| Formula | Symmetry | System | Method | Remark | Result |
|---|---|---|---|---|---|
| IrCoCu2Al6 | P-3m1 | P-3m1 order with 0% unlike pairs | r2SCAN meta-GGA | - | density of states N(E) averaged over approximately E_F ± 0.4 eV 0.267 states/eV per atom; E − E(P3m1 ordering) -1.388 meV per atom |
| tetragonal Pd4Mg3Al | No. 123 | P4/mmm ordering, 33% unlike pairs | HSE06 hybrid DFT | - | density of states N(E) averaged over approximately E_F ± 0.4 eV 0.290 states/eV per atom |
| orthorhombic HfSnS2Te2 | No. 74 | ε_biax = +2.4% in the (001) plane | SCAN | - | density of states N(E) averaged over approximately E_F ± 0.4 eV 0.282 states/eV per atom |
| hexagonal Ta2VRu3 | No. 194 | - | AM05 | - | density of states N(E) averaged over approximately E_F ± 0.4 eV 1.061 states/eV per atom |
| Ni2Cu7Sn3 | P3m1 | - | r2SCAN meta-GGA | - | density of states N(E) averaged over approximately E_F ± 0.4 eV 0.299 states/eV per atom |
| cubic LaCu7O12 | No. 204 | - | r2SCAN meta-GGA | - | density of states N(E) averaged over approximately E_F ± 0.4 eV 0.386 states/eV per atom |
| triclinic Pd2Au8InSn | No. 2 | ε_biax = -2.25% in the (001) plane, all other strains zero | DFT (PBEsol) | - | density of states N(E) averaged over approximately E_F ± 0.4 eV 0.312 states/eV per atom; average in-plane stress (σ_xx + σ_yy)/2 (tensile > 0) -8.569 GPa |
| monoclinic CoNi2Cu3Al6 | No. 6 | - | DFT-LDA | - | density of states N(E) averaged over approximately E_F ± 0.4 eV 0.318 states/eV per atom; highest spin magnetic moment among all atomic sites 0.000 μB |
| cubic Mo4Cu3O12 | No. 204 | - | r2SCAN meta-GGA | - | density of states N(E) averaged over approximately E_F ± 0.4 eV 0.312 states/eV per atom |
| orthorhombic Ti15Al6Bi2As | No. 69 | - | rev-vdW-DF2 | - | density of states N(E) averaged over approximately E_F ± 0.4 eV 0.944 states/eV per atom |
| Cu3Co4Ni5 | Pmm2 | at 10 GPa | DFT (PBEsol) | - | density of states N(E) averaged over approximately E_F ± 0.4 eV 1.276 states/eV per atom; spin polarization near E_F -61.01 %; highest spin magnetic moment among all atomic sites 1.642 μB |
| tetragonal RhCo3Ni2Ga6 | No. 139 | - | HISS | - | density of states N(E) averaged over approximately E_F ± 0.4 eV 0.204 states/eV per atom; spin polarization near E_F -2.08 %; highest spin magnetic moment among all atomic sites 1.724 μB |
| cubic Cs2PbCrCl6 | No. 225 | ↑↓↑↓ spin stacking of (101) planes | DFT (PBEsol) | - | density of states N(E) averaged over approximately E_F ± 0.4 eV 0.273 states/eV per atom; highest spin magnetic moment among all atomic sites 3.502 μB; energy difference ΔE relative to the ferromagnetically initialised solution 135.7 meV per Cr atom |
| tetragonal Y6In3O2 | No. 139 | ε_biax = +2.4% in the (001) plane | r2SCAN+D3(BJ)-ATM | - | density of states N(E) averaged over approximately E_F ± 0.4 eV 0.423 states/eV per atom; E_strained − E_unstrained 10.36 meV per atom; average in-plane stress (σ_xx + σ_yy)/2 (tensile > 0) 2.912 GPa |
| trigonal TiVSn2S8 | No. 164 | ε_biax = -2.4% in the (0001) plane | DFT-LDA | - | density of states N(E) averaged over approximately E_F ± 0.4 eV 0.304 states/eV per atom; spin polarization near E_F 48.29 %; highest spin magnetic moment among all atomic sites 1.032 μB |
| monoclinic Ni2BC | No. 11 | - | HSE06 hybrid DFT | - | density of states N(E) averaged over approximately E_F ± 0.4 eV 0.259 states/eV per atom |
| trigonal GaAl2N2As | No. 156 | - | DFT (PBEsol) | - | density of states N(E) averaged over approximately E_F ± 0.4 eV 0.152 states/eV per atom |
| monoclinic Mo3TiS7Te | No. 6 | - | rev-vdW-DF2 | - | density of states N(E) averaged over approximately E_F ± 0.4 eV 0.404 states/eV per atom |
| monoclinic MnBPb | No. 11 | parallel spin alignment | HSE12s | - | density of states N(E) averaged over approximately E_F ± 0.4 eV 0.315 states/eV per atom; spin polarization near E_F -5.77 %; highest spin magnetic moment among all atomic sites 3.668 μB |
| tetragonal Ni2P | No. 140 | - | PBEsol+SOC | - | density of states N(E) averaged over approximately E_F ± 0.4 eV 0.596 states/eV per atom |
| Co5NiTe8 | F-43m | - | DFT (PBEsol) | - | density of states N(E) averaged over approximately E_F ± 0.4 eV 0.605 states/eV per atom |
| NdRh6Ge4 | P-6m2 | - | DFT (PBEsol) | - | density of states N(E) averaged over approximately E_F ± 0.4 eV 0.421 states/eV per atom |
| orthorhombic Cu2CaGeTe4 | No. 39 | - | DFT (PBEsol) | - | density of states N(E) averaged over approximately E_F ± 0.4 eV 0.316 states/eV per atom; E − E(I-42m ordering) 5.489 meV per atom |
| tetragonal Mn3Fe7Ni2Pd2 | No. 99 | - | DFT (PBEsol) | doubtful | density of states N(E) averaged over approximately E_F ± 0.4 eV 1.041 states/eV per atom; spin polarization near E_F -6.81 %; highest spin magnetic moment among all atomic sites 2.718 μB |